Calculated properties

| compound | space group | system | functional | remark | result |
|---|---|---|---|---|---|
| fully passivated Si(100)-2×1 with one OH on each dimer atom along one side of the row and one H on each along the other | - | band of the O-H stretch of OH bonded to Si (4 modes per cell), 1.2 nm² cell | PBEsol | not checked against measurements; rough, from few k-points | infrared intensity (per cell, summed over both in-plane directions) 280 km/mol |
| Cl-atom loss on electron ionization of gaseous SiOCl (products: SiO⁺ + Cl + 2 e⁻) | - | - | ωB97M-V//ωB97X-D3(BJ) | not checked against measurements | thermochemical threshold energy at 0 K 13.26 eV |
| aluminium oxide | R-3c | cleavage through a sheet of interstitial H in the (01-12) plane, corundum-type structure, 8.2 H per nm² or 2 per primitive cell of the plane, neutral cell, cut between atomic planes 1.35 Å apart, with O outermost on both sides | PBEsol on rescaled r2SCAN geometries | not checked against measurements; may depend on the slab's thickness | change in the relaxed work of separation per H atom (its segregation energy from the crystal to the new surface, negative if it embrittles) -1.51 eV; relative change in the relaxed work of separation (from the pure crystal's) -53.5 %; relaxed work of separation (both faces together) 1.71 J/m² |
| Pca2_1 ZrO2 (001) slab in vacuum (8 cation layers) | - | polar axis c, with 2 H2O taken up on each face per 27 Å² cell, faces named by its polarization as cut | r2SCAN on r2SCAN+rVV10 geometries | not checked against measurements | energy of the crystal that it was cut from relative to the bulk monoclinic (P21/c) phase 50.0 meV per cation |
| indium vacancy with 2 incorporated hydrogen atoms near the interface of amorphous HfO2 on amorphous In3GaZn2O8 | - | 3.2 Å into the amorphous In3GaZn2O8 from interface 1 | HSE06 | one site in one model; shallow levels aren't counted; the passivant doesn't stay bonded at the defect; includes a wider rearrangement of the stack | stable charge with the Fermi level at the VBM of amorphous In3GaZn2O8 3 e; stable charge with the Fermi level at the CBM of amorphous In3GaZn2O8 -1 e |
| Au(111) substrate with a pseudomorphic Co coating | - | - | r2SCAN+rVV10 | this method missed its lab check on wetting | binding energy per atom of the first monolayer against free atoms (positive if bound) 3.83 eV; energy per atom to bury the first monolayer under the substrate's top layer -0.61 eV |
| rupture of the Si–N linkage of SiF3–NH2 (a molecular model of silicon nitride) on reaction with the F⁻ ion in water | - | 3 further explicit waters, etchant at 1 mol/L, associative path | DLPNO-CCSD(T)/CBS//B3LYP-D4 plus ωB97M-V/SMD solvation | this method missed its lab check; the change with temperature is unreliable; rough, as its top isn't a saddle; ωB97M-V's Si-N barriers are far below those from measured etch rates | log10 of the Eyring rate per bond in s⁻¹ (80 °C, 1 mol/L of etchant) 5.2 |
| gaseous Hf(OH) | - | name: hydroxohafnium | PBE0-D3(BJ)//ωB97X-D3(BJ) | not checked against measurements; more diffuse functions might bind the anion more; the ion is at best metastable | adiabatic electron affinity 0.08 eV |
| Sb-substituted Pbca ZrO2 (antipolar orthorhombic), Sb/(all cations) = 12.5%, compensating O vacancy site fraction = 3.12% | - | stress-free, one quasi-random Zr28Sb4O62 cell | LDA | not checked against measurements | energy relative to the polar Pca21 phase 10.6 meV per formula unit |
| ZnInGaO4 | R3m | S on O's site, on the 3a site with 1 Ga + 3 Zn neighbours at a mean 1.98 Å, with the pure elements as reservoirs | r2SCAN with HSE06 band edges | not checked against measurements | formation energy with Fermi level in mid gap 2.64 eV; most stable charge with Fermi level in mid gap 0.00 e |
| adsorbed Cl atom on the bare (111) surface of rhodium | - | coverage 1.01 per nm² | r2SCAN+rVV10 | this method missed its lab check | adsorption energy (negative if bound) -3.78 eV; adsorption energy (against half a free Cl2 molecule) -2.47 eV |
| amorphous Si3N4 with 4.3 NH2 and 4.3 NH per nm² | - | reaction N-H* + Ru(PhEt)(Et-chd) → N-Ru(Et-chd)(PhEt·H)* (Ru(PhEt)(Et-chd) = (1-ethyl-1,4-cyclohexadiene)(ethylbenzene)ruthenium), 1.16 nm² cell | HSE06-D3(BJ)//r2SCAN+rVV10 | r2SCAN+rVV10 missed its lab check on barriers; a lower path may exist; crowded by its periodic images; its edge-sharing tetrahedra may be unusually reactive; one patch of a glass that a learned potential made; the adsorbed and transition states count from slightly different forms of the surface; the reference surface relaxed to a lower form; the slab has a lower form | activation barrier (from the adsorbed state) 2.13 eV |
| dissociative electron ionisation of an isolated CHF2OCH3 molecule giving neutral CH3OCHF, F⁺ and 2 outgoing electrons | - | parent molecule: difluoromethyl methyl ether | r2SCAN-D4//ωB97X-D3(BJ) | - | thermochemical threshold energy at 0 K 22.69 eV |
| Ru at an Ti site in a-Ru50Ti50 | - | mean over sites | r2SCAN | not checked against measurements; a learned potential made the glass; only 1 site gave a value | substitution energy (against bulk Ru and bulk Ti) 0.94 eV |
| α-quartz SiO2 | P3221 | C on O's site next to C on O's site, charge -1, spin 1/2, about C1 symmetry, nucleus: O with 2 Si at 1.60 to 1.65 Å, 2.86 Å from the atom with the most spin | r2SCAN on HSE06 geometries | - | quadrupole coupling eQVzz/h of ¹⁷O -4.69 MHz; net spin on the atom (in its Voronoi cell) 0.024 electrons |
| the reaction SiHI3* → SiI3* + H* on Si-terminated C49-TiSi2(021) (axes a < c < b) | - | - | optB88-vdW//rev-vdW-DF2 | the same calculation in rev-vdW-DF2 missed its lab check | activation barrier from the adsorbed reactant 0.10 eV; energy of the transition state relative to the gas-phase reactant -0.63 eV |
| 4H-carborundum | P6_3mc | substitutional copper on the carbon site (Cu_C), 4H polytype, quasi-cubic (k) C site, charge +3, Cu relaxed off the site | HSE06 | from a small supercell, whose images affect the defect strongly | distance from Cu to Si (the nearest Si among the neighbors of Cu and of its starting site) 2.28 Å; stretching force constant between Cu and Si (the nearest Si among the neighbors of Cu and of its starting site) 6.9 eV/Å²; distance from Cu to Si (the 2nd to 4th nearest Si among the neighbors of Cu and of its starting site) 2.32 Å; stretching force constant between Cu and Si (the 2nd to 4th nearest Si among the neighbors of Cu and of its starting site) 5.5 eV/Å² |
| cadmium(II) telluride | F-43m | Sb on Te's site at the intrinsic stacking fault on (111), charge -1 | r2SCAN | - | Bader charge of Sb (on the site nearest the fault plane) -0.49 e; distance from Sb to its nearest atom (on the site nearest the fault plane) 2.733 Å; Bader charge of Sb (far from the fault) -0.48 e; distance from Sb to its nearest atom (far from the fault) 2.73 Å |
| vacuum-separated HfO2 (110) slab containing 7 cation planes and constructed from the tetragonal structure (space group P42/nmc) | - | indexed on a 3.6 × 3.6 × 5.2 Å cell, bare, held to its symmetry | r2SCAN+rVV10 | not checked against measurements; keeps its phase only while its symmetry is held; the k-mesh can miss a band edge | electron affinity (from the bulk band edge, mean of both faces) 3.15 eV |
| Lu/Ta co-doped tetragonal Hf0.5Zr0.5O2 (P42/nmc) with 12.5% Lu and 12.5% Ta on the cation sites | - | stress-free, one quasi-random Hf12Zr12Lu4Ta4O64 cell | r2SCAN | not checked against measurements | mean optical permittivity 4.87 |
| wurtzite Al0.67Sc0.33N alloyed with La at 16.7% of the cation sites | - | (0001) film at -2% biaxial strain, one quasi-random Al24Sc16La8N48 cell, uniform polarization reversal through the layered hexagonal structure | PBEsol | the same calculation in r2SCAN+rVV10 missed its lab check; real films switch at far lower fields | intrinsic coercive field from the path's steepest slope (forward) 30.2 MV/cm; intrinsic coercive field from the path's steepest slope (backward) 31.8 MV/cm |
| gas-phase dissociative electron attachment e⁻ + TaCl4(NEtMe) → TaCl4⁻ + NEtMe | - | - | PBE0-D3(BJ)//ωB97X-D3(BJ) | not checked against measurements; a ground state's spin is unsure | thermochemical threshold energy at 0 K 1.39 eV |
| WSi2 | - | (310) surface, C11b structure, unreconstructed, vicinal to (110) | LDA on rescaled PBEsol geometries | not checked against measurements | surface energy 2.9 J/m² |
| 5-layer stack of MoS2 in AbA BcB CaC AcA CbC stacking | - | sites lettered from the bottom, anions in capitals | HSE06-D3(BJ) on r2SCAN+rVV10 geometries | not checked against measurements | electrostatic potential step (vacuum above minus below) -153.6 mV; out-of-plane 2D polarization (positive upward) -1.360 pC/m |
| wurtzite AlN | - | (0001) film at -1% biaxial strain, lowest unconstrained path found for polarization reversal in 48 formula units | r2SCAN | not checked against measurements | switching barrier 97.4 meV per formula unit |
| wurtzite gallium(III) nitride | - | substitutional copper on the gallium site (Cu_Ga), charge 0, spin 1, about Cs symmetry, nucleus: Ga with 4 N at 1.94 to 1.96 Å, 3.18 Å from the atom with the most spin | PBEsol on HSE06 geometries | the isotropic part lacks core polarization | isotropic ⁶⁹Ga hyperfine coupling a -12.8 MHz; axial ⁶⁹Ga hyperfine coupling b (A∥ = a + 2b) 1.83 MHz |
| bixbyite indium sesquioxide | - | defect pair of substitutional carbon on the oxygen site and substitutional nitrogen on the oxygen site (C_O–N_O), charge +3, atom: In with 3 O at 2.16 to 2.34 Å and 1 N at 2.24 Å, 1.6 Å from the defect | r2SCAN ΔSCF | such values missed their lab check, which had only other elements | core-level In 3d binding-energy shift (relative to the same site in the perfect crystal) 0.78 eV; core-level In 3d binding-energy shift (relative to the mean over In's sites in the perfect crystal) 0.80 eV; initial-state part of the In 3d shift (relative to the same site in the perfect crystal) 1.47 eV; final-state (screening) part of the In 3d shift (relative to the same site in the perfect crystal) -0.69 eV |
| gas-phase abstraction Cu(iPr-amd) + H → Cu(CH3CH(CH3)NC(CH2)NCH(CH3)CH3) + H2 | - | iPr-amd: N,N'-diisopropylacetamidinate | transition-state theory with Eckart tunneling on PW6B95-D3(BJ)//ωB97X-D3(BJ) | not checked against measurements | log10 of the rate constant in cm³ molecule⁻¹ s⁻¹ (100 °C, high-pressure limit) -13.9; log10 of the rate constant in cm³ molecule⁻¹ s⁻¹ (200 °C, high-pressure limit) -13.4; log10 of the rate constant in cm³ molecule⁻¹ s⁻¹ (300 °C, high-pressure limit) -12.9; log10 of the rate constant in cm³ molecule⁻¹ s⁻¹ (400 °C, high-pressure limit) -12.6 |
| reaction SrF2(g) + e⁻ → SrF(g) + F⁻(g) | - | - | r2SCAN-D4//ωB97X-D3(BJ) | not checked against measurements | thermochemical threshold energy at 0 K 2.61 eV |
| amorphous gallium zinc oxide (Ga:Zn = 1:2 in atomic ratio) with interstitial hydrogen | - | mean over samples | r2SCAN | a learned potential made the glass; not checked against measurements; the RPA puts such levels lower in energy | transition level below conduction band (+1/-1, between each charge's most stable site, counting only the hydride at -1) -0.62 eV; transition level below conduction band (+1/-1, between each charge's most stable site) -0.59 eV |
| isolated Ag⁰–I⁰ atom pair | - | lowest electronic state found, classical scattering by the repulsive part of the potential, by centre-of-mass energy | scalar-relativistic CCSD(T) | not checked against measurements; less sure, as one determinant describes the pair poorly | momentum-transfer cross section (at 300 eV) 3.57 Å² |
| surface reaction CH2CHCH2_ads → CH2CHCH_ads + H_ads on RhAl(110), Al/Rh termination | - | - | r2SCAN+rVV10//rev-vdW-DF2 | not checked against measurements | reaction energy (each species adsorbed separately) 0.45 eV |